When K4Cl3Br [Pmmm, no. 47] (+2.4% biaxial strain in the (010) plane, other dimensions held) is calculated with PET-MAD-S 1.6 (machine-learned potential), the elastic strain energy is 4.406 meV atom⁻¹ and the mean in-plane stress σ∥ (positive = tensile) is 0.980 GPa.

When Fe6Co [C2/m] (-1.5% uniaxial strain along [001]) is calculated with PET-OMat-S (machine-learned potential), the elastic strain energy is 2.043 meV atom⁻¹ and the uniaxial stress (+ tensile, − compressive) is -3.941 GPa.

We ran rigid-ion Morse (force field) on sillimanite (Al2SiO5) [Pnma] (+3% biaxial strain in the (100) plane) and found that its elastic strain energy is 17.12 meV atom⁻¹ and its mean in-plane stress σ∥ (positive = tensile) is 8.856 GPa.

When Cu3Au-type TiPt3 (+2.4% biaxial strain in the (001) plane) is calculated with MACE-MPA-0 (machine-learned potential), the elastic strain energy is 17.83 meV atom⁻¹ and the mean in-plane stress σ∥ (positive = tensile) is 7.301 GPa.

When Li2Si2O5 [Ccc2] (+2% biaxial strain in the (001) plane) is calculated with DFT-PBEsol, the elastic strain energy is 4.591 meV atom⁻¹ and the mean in-plane stress σ∥ (positive = tensile) is 3.465 GPa.

We ran CHGNet 0.3.0 (machine-learned potential) on Ti3MoSi8 [C222, no. 21] (+1% biaxial strain in the (001) plane, other dimensions held) and found that its elastic strain energy is 2.541 meV atom⁻¹ and its mean in-plane stress σ∥ (positive = tensile) is 2.676 GPa.

When a sheet of Ti2S3Se (+1% uniaxial strain along a shortest lattice vector) is calculated with DFT (LDA), the elastic strain energy is 0.593 meV atom⁻¹ and the in-plane uniaxial stress (+ tensile, − compressive) is 0.765 N/m.

When FePd6Au [P4/mmm, no. 123] (+1.5% biaxial strain in the (110) plane) is calculated with MACE-MPA-0 (machine-learned potential), the elastic strain energy is 5.736 meV atom⁻¹ and the mean in-plane stress σ∥ (positive = tensile) is 3.910 GPa.

When Sn2GeSiO8 [Pm, no. 6] (+3% biaxial strain in the (001) plane) is calculated with SevenNet-l3i5 (machine-learned potential), the elastic strain energy is 17.71 meV atom⁻¹ and the mean in-plane stress σ∥ (positive = tensile) is 8.746 GPa.

When a sheet of Ti4SeS7 (+1.5% uniaxial strain along a shortest lattice vector, other dimensions held) is calculated with DFT (LDA) (remark: doubtful: the cells may differ in a second way, such as a distortion that only some of them made, so their differences needn't come from the stated change), the elastic strain energy is 1.717 meV atom⁻¹ and the in-plane uniaxial stress (+ tensile, − compressive) is 1.230 N/m.

We ran DFT-PBEsol on LiGeTaO5 [C2/c, no. 15] (+2.4% uniaxial strain along [010], other dimensions held) and found that its elastic strain energy is 3.411 meV atom⁻¹ and its uniaxial stress (+ tensile, − compressive) is 4.020 GPa.

When ZrVWC2 [R3m] (+1.2% biaxial strain in the (0001) plane) is calculated with PET-OMat-S (machine-learned potential), the elastic strain energy is 4.031 meV atom⁻¹ and the mean in-plane stress σ∥ (positive = tensile) is 4.569 GPa.

We ran PET-OMAD-S (machine-learned potential) on Ag3As [P63cm] (+1.5% biaxial strain in the (0001) plane) and found that its elastic strain energy is 3.113 meV atom⁻¹ and its mean in-plane stress σ∥ (positive = tensile) is 1.856 GPa.

When Fe3Co5 [Pmm2, no. 25] (+1.6% biaxial strain in the (010) plane) is calculated with MEAM (force field), the elastic strain energy is 8.804 meV atom⁻¹ and the mean in-plane stress σ∥ (positive = tensile) is 6.630 GPa.

We ran PET-OMat-S (machine-learned potential) on PdCoSe2 [R-3m, no. 166] (-1.2% biaxial strain in the (0001) plane) and found that its elastic strain energy is 1.594 meV atom⁻¹ and its mean in-plane stress σ∥ (positive = tensile) is -1.207 GPa.

When SrCaTi2O6 [I-42m, no. 121] (-1.2% biaxial strain in the (001) plane) is calculated with MACE-MPA-0 (machine-learned potential), the elastic strain energy is 3.195 meV atom⁻¹ and the mean in-plane stress σ∥ (positive = tensile) is -3.647 GPa.

We ran PET-OMAD-S (machine-learned potential) on BaSrZr2O6 [P4/mmm] (+1.2% biaxial strain in the (001) plane) and found that its elastic strain energy is 4.371 meV atom⁻¹ and its mean in-plane stress σ∥ (positive = tensile) is 3.977 GPa.

When YPb2TaO6 [Amm2, no. 38] (+4.5% uniaxial strain along [010]) is calculated with PET-OMAD-S (machine-learned potential), the elastic strain energy is 10.73 meV atom⁻¹ and the uniaxial stress (+ tensile, − compressive) is 4.901 GPa.

We ran RPBE on BiSn [Fm-3m, no. 225] (+1% uniaxial strain along [110]) and found that its elastic strain energy is 0.158 meV atom⁻¹ and its uniaxial stress (+ tensile, − compressive) is 0.185 GPa.

When Mg3ZnO4 [Cmmm, no. 65] (-0.8% uniaxial strain along [010]) is calculated with DFT-PBEsol, the elastic strain energy is 0.421 meV atom⁻¹ and the uniaxial stress (+ tensile, − compressive) is -1.843 GPa.

We ran PET-OMat-S (machine-learned potential) on TaNbRu2 [P4mm, no. 99] (+1.5% biaxial strain in the (110) plane) and found that its elastic strain energy is 6.073 meV atom⁻¹ and its mean in-plane stress σ∥ (positive = tensile) is 3.911 GPa.

When CaAgAs [P-62m, no. 189] (-0.8% biaxial strain in the (0001) plane) is calculated with PET-MAD-S 1.6 (machine-learned potential), the elastic strain energy is 1.098 meV atom⁻¹ and the mean in-plane stress σ∥ (positive = tensile) is -1.046 GPa.

When Bi3SbSeTe5 [Pm] (-1.6% uniaxial strain along [100]) is calculated with PBE+D3(BJ), the elastic strain energy is 1.263 meV atom⁻¹ and the uniaxial stress (+ tensile, − compressive) is -0.778 GPa.

When Zn2Cd2SeTe3 [R3m, no. 160] (-3.6% biaxial strain in the (0001) plane, other dimensions held) is calculated with MACE-MPA-0 (machine-learned potential), the elastic strain energy is 26.72 meV atom⁻¹ and the mean in-plane stress σ∥ (positive = tensile) is -4.083 GPa.